compound, space group, system, method, remark, result
cubic BAs, F-43m, "Cu on B's site, net spin 2 μB at charge 0 and 1 μB at charge -1", r²SCAN, "the spin is unsure; such barriers missed their lab check, and real ones can be far lower", "E_b (Marcus), hole capture, q = -1 0.34 eV"
rutile tin dioxide, -, "Co-on-Sn substitution, M_tot = 3 μ_B at q = 0, M_tot = 4 μ_B at q = -1, metastable state at q = 0", HISS, "such barriers missed their lab check, and real ones can be far lower", "classical electron-capture energy barrier from the crossing of the configuration-coordinate curves, initial charge 0 0.71 eV; electron capture barrier from Marcus theory (initial charge state 0) 1.28 eV; E_b (Marcus), hole capture, q = -1 0.00 eV"
a free-standing (011) film of 12 cation layers cut from polar orthorhombic (Pca21) Hf0.5Zr0.5O2, -, "polar axis c, Hf and Zr in alternate planes, bare", r2SCAN+rVV10, not checked against measurements; it may have no barrier to the lower form; only metastable; the k-mesh can miss a band edge, "electron affinity from the bulk CBM at the positive polar surface 0.42 eV; electron affinity χ of the negatively poled surface, referenced to the bulk conduction band minimum 3.41 eV"
Al(CH2CHCH2)(C2H5)2(ads) → Al(C2H5)2(ads) + CH2CHCH2(ads) on Ni2Al3(10-11) with Al termination, -, -, RPBE//rev-vdW-DF2, -, barrier height from the adsorbed reactant to the transition state 0.00 eV; energy of the activated complex relative to the reactant in the gas phase -0.99 eV
amorphous In-Ga-O with In:Ga = 1:2, -, "Ga atom (bonded to 5 O; 3.55 Å from the defect) at interstitial H (charge -1; as H on metal; nearest metals Ga at 1.7 Å, In at 1.9 Å, Ga at 3.1 Å, Ga at 3.2 Å and In at 3.2 Å)", r²SCAN, such values missed their lab check; a learned potential made the glass; usually not the lowest form at this charge; includes a lasting rearrangement of the glass, C_Q (e²qQ/h) of ⁷¹Ga -8.4 MHz; EFG tensor asymmetry 0.74
pristine Co(0001), -, "ordered monolayer of the sulfonic acid C6H6O3S (R-SO3H → RSO3* + ½ H2, R = phenyl), 3.17 × 10¹⁴ molecules/cm², 1 per cell", optB88-vdW on rev-vdW-DF2 geometries, this kind of calculation missed its lab check; such changes were mostly too negative; noisy by about 0.05 eV, work function change upon coating -0.54 eV
monoclinic gallium oxide, -, "Be-on-Ga substitution, charge -1, at a 4-fold site of Ga, Cs symmetry, atom: the defect's Be, with 4 O as neighbours", PBEsol at r2SCAN's lattice, -, highest local vibrational mode (LVM) frequency with only this atom allowed to move 688 1/cm
4H-silicon carbide, -, "Sc-on-Si substitution complexed with a F-on-C substitution, 4H polytype, charge +1, spin 1/2, on the hexagonal site of C and the quasi-cubic site of Si, about Cs symmetry, nucleus: C with 4 Si at 1.86 to 1.90 Å, 1.86 Å from the atom with the most spin, mean of 2 alike", r2SCAN on HSE06 geometries, -, N↑ − N↓ in the atom's Voronoi cell 0.034 electrons
"thermal ALD of Ru on Ru(0001) from [RuCl2(CO)3]2, then AlH3(N(CH3)3)", -, "doses: 10 Pa for 2 s then 100 Pa for 10 s, with 5 s purges", a mean-field microkinetic model on optB88-vdW//rev-vdW-DF2 (worse than guessing on published processes), "this model missed its lab check; the model has no sink for the precursor's carbon, so any that stays limits growth; some by-products' volatility is assumed; saturation is unsure, as dense layers rebuild the surface; the cycles deposit an excess of the co-reactant's metal, off the film's composition, with solid RuAl2 favoured; the co-reactant alone keeps depositing its own metal; not yet steady; the outcome rests on a by-product's vapour pressure, which is very unsure", net areal density of Ru atoms added per cycle at 200 °C 6.9 atoms/nm²
pristine Ir(111), -, "Sn atom (bonded to Ir of the surface) of intact adsorbed SnCl4, 0.98 nm⁻² coverage", r2SCAN+rVV10, "partly dissociated, with a bond stretched by over 18%; at best metastable, as a reacted form is lower", Sn–Ir bond length to the surface 2.64 angstrom; vertical offset Δz from the highest non-H atom of the pre-adsorption surface 2.6 angstrom
bare (101)-oriented anatase TiO2 substrate, -, "ordered monolayer of the carboxylic acid C12H22O2 (R-COOH → RCOO* + H*, R = undec-10-enyl, H* on a surface anion), 5.17 × 10¹⁴ molecules/cm², 2 per cell", rev-vdW-DF2, this kind of calculation missed its lab check; such changes were mostly too negative, "work function change upon coating (vacuum level shift, no band bending) -0.41 eV"
decomposition of adsorbed SiH3Cl to adsorbed SiH3 and adsorbed Cl on silicon-terminated C54 TiSi2(111) with 5.9 preadsorbed iodine atoms per square nanometer, -, A = 1.36 nm², r2SCAN+rVV10//rev-vdW-DF2, "the same calculation in rev-vdW-DF2 missed its lab check on clean surfaces' barriers; the layer has a lower arrangement that the search missed; the surface itself rearranges; the path may rise further; only an estimate, as no saddle converged", barrier height from the adsorbed reactant to the transition state 0.58 eV; energy of the activated complex relative to the reactant in the gas phase 0.30 eV
clean CoSi2(111) (Si-Co-Si trilayer at the surface) after uptake of 8.2 S/nm², -, cell area 1.10 nm², rev-vdW-DF2//r2SCAN+rVV10, "a rebuilt layer, which a real surface needn't reach", φ 5.30 eV; work function shift with respect to the unmodified surface 0.00 eV
bare Rh(111) surface, -, "reaction Cl* + SiMe3* → SiMe3Cl (ligand's removal by a reducing agent's fragment; following SiMe3Cl → SiMe3* + Cl*; the grafted Si is bonded to one Rh of the surface), surface supercell of 0.99 nm²", rev-vdW-DF2//r2SCAN+rVV10, not checked against measurements; its electronic state is in doubt; r2SCAN+rVV10's magnetism here may be an artefact, "activation barrier 1.58 eV; E_a,rev (from adsorbed products) 0.74 eV; overall reaction barrier, maximum energy rise from any state to a subsequent state, including product desorption 1.58 eV"
amorphous In-Zn-O with In:Zn = 1:1, -, "In atom (with a share of the trapped electrons; neighbours O at 2.12, 2.19 and 2.29 Å; nearest metal Zn at 2.90 Å; 3.8 Å from the defect) at interstitial H (charge -1; as a hydroxyl; nearest metals Zn at 2.3 Å, Zn at 2.5 Å, In at 2.8 Å, Zn at 3.3 Å and In at 3.3 Å)", r²SCAN, "a learned potential made the glass; it may ionize in a larger cell; metals trap two of the electrons, and in HSE06 such forms are almost never as stable as charge +1", change in s-orbital occupation in the atomic sphere relative to the same atom in the defect-free structure 0.23
BCl3 on clean amorphous Al2O3, -, 0.90 intact molecules per nm², rev-vdW-DF2//r2SCAN+rVV10, "not checked against measurements; one small patch, and a learned potential made the glass; at best metastable, as a reacted form is lower in r2SCAN+rVV10; a bond of the surface opens", adsorption energy (negative if bound) -1.93 eV